DFT results

palladium selenide Pd<sub>3</sub>Se<sub>4</sub> (space group C2/m)
functional: r2SCAN+rVV10
calculated E<sub>gap</sub>: 0.00 eV

ordered CuIn<sub>0.5</sub>Ga<sub>0.5</sub>Se<sub>2</sub> (space group I-4)
functional: HSE06 hybrid DFT
calculated E<sub>gap</sub>: 1.11 eV

ordered In<sub>0.5</sub>Ga<sub>0.5</sub>O (space group R-3m)
functional: r2SCAN meta-GGA
ΔH<sub>f</sub>: -1.63 eV/atom

Ni2CoTi3(PO4)6 (space group R3)
functional: r2SCAN+U
ρ<sub>calc</sub>: 3.43 g/cc
ΔE vs. competing phases: 28 meV per atom

calcium silver platinum oxide Ca<sub>7</sub>AgPt<sub>24</sub>O<sub>48</sub> (space group Cmmm)
functional: r2SCAN meta-GGA
B<sub>0</sub>: 209 GPa

V<sub>5</sub>SiC<sub>2</sub>(015) slab (space group Immm)
functional: r2SCAN meta-GGA
surface formation energy: 2.71 J/m2

beryllium diphosphide (space group C2/c)
functional: an optimally tuned hybrid
calculated E<sub>gap</sub>: 1.67 eV

lead iron tin telluride Pb<sub>23</sub>FeSn<sub>8</sub>Te<sub>32</sub> (space group Cm)
functional: r2SCAN+rVV10
magnetic moment: 0.00 Bohr magnetons per atom

thallium mercury bromide Tl<sub>2</sub>HgBr<sub>8</sub> (space group C2/m)
functional: HSE06 hybrid DFT
calculated E<sub>gap</sub>: 1.81 eV

ordered CuIn<sub>0.5</sub>Ga<sub>0.5</sub>O<sub>2</sub>(10-10) slab (space group P-3m1)
functional: r2SCAN meta-GGA
E<sub>vac</sub> − E<sub>VBM</sub>: 5.00 eV

ordered Ag<sub>2</sub>AlBSe<sub>0.125</sub>S<sub>3.875</sub> (space group P1)
functional: B3LYP
mean atomic volume: 19.7 A^3/atom

Ni<sub>3</sub>Zn intermetallic (space group Pm-3m)
functional: r2SCAN+rVV10
maximum on-site magnetic moment: 0.54 Bohr magnetons
μ<sub>0M</sub>: 0.39 T
Fermi-level spin polarization magnitude: 56 %
energy advantage of parallel spin alignment over the best alternative arrangement: 48 meV per magnetic atom

stannite Ag<sub>2</sub>CdGeSe<sub>4</sub>
functional: r2SCAN+rVV10
magnetic moment: 0.00 Bohr magnetons per atom

Pt2Cu7 (space group Fmmm)
functional: r2SCAN meta-GGA
ΔH<sub>f</sub>: -0.05 eV/atom

hafnium cobalt silicide HfCo<sub>2</sub>Si<sub>2</sub> (space group I4/mmm)
functional: r2SCAN meta-GGA
mean atomic volume: 13.1 A^3/atom

magnesium cadmium selenide Mg<sub>2</sub>CdSe<sub>3</sub> (space group Cmc2<sub>1</sub>), neutral magnesium vacancy
functional: r2SCAN meta-GGA
M<sub>tot</sub>(with vacancy) − M<sub>tot</sub>(pristine): 0.00 Bohr magnetons

zirconium titanium nitride ZrTi<sub>4</sub>N<sub>6</sub> (space group Cmcm), interstitial oxygen
functional: r2SCAN meta-GGA
O binding energy (one added atom): -0.43 eV
relaxation volume Ω<sub>rel</sub> of an interstitial oxygen atom: 17.7 Å^3
ΔM<sub>tot</sub> of the cell on adding one O atom: 0.00 Bohr magnetons

HfRhCu<sub>2</sub> intermetallic (space group P4/mmm)
functional: r2SCAN meta-GGA
mean atomic volume: 14.3 A^3/atom

magnesium indium nitride Mg<sub>6</sub>In<sub>2</sub>N (space group P4/mmm), interstitial hydrogen
functional: r2SCAN meta-GGA
remark: in a cell of 18 atoms
H binding energy (one added atom): -0.14 eV
relaxation volume Ω<sub>rel</sub> of an interstitial hydrogen atom: 0.6 Å^3

Sr2Pd6Ge (space group C2/m), interstitial C
functional: r2SCAN meta-GGA
C binding energy (one added atom): -1.52 eV
relaxation volume Ω<sub>rel</sub> of an interstitial carbon atom: 13.3 Å^3
ΔM<sub>tot</sub> of the cell on adding one C atom: 0.00 Bohr magnetons

iron cobalt silicide Fe<sub>6</sub>CoSi (space group P4/mmm)
functional: the RPA on formation and cohesion (on r2SCAN's orbitals)
remark: from ferromagnetic hcp Co
RPA formation energy: -0.08 eV/atom

HfTi2O6 (space group Pbcn)
functional: HSE06 hybrid DFT
calculated minimum direct band gap: 4.87 eV
calculated band-gap energy (incl. SOC): 4.85 eV

sodium iron oxide NaFe<sub>3</sub>O<sub>5</sub> (space group Cmcm)
functional: r2SCAN+U
mean atomic volume: 10.4 A^3/atom

Ho<sub>2</sub>CoAl<sub>8</sub> intermetallic (space group P4/mmm), interstitial hydrogen
functional: r2SCAN meta-GGA
remark: 4f moments left out
ΔM<sub>tot</sub> of the cell on adding one H atom: 0.00 Bohr magnetons